DFT results

rev-vdW-DF2//r2SCAN+rVV10 run on Pt(111) with a terrace Cl density of 3.7 per nm², etch step *PtCl3 + *Cl → PtCl4(g) (the Pt is an adatom, and takes Cl from the terrace), 1.07 nm² surface cell (remark: not checked against measurements; a higher saddle may lie on the way; its electronic state is in doubt; the open-shell product is less sure) finished: effective barrier including desorption, defined as the largest rise from any state to a later state = 4.08 eV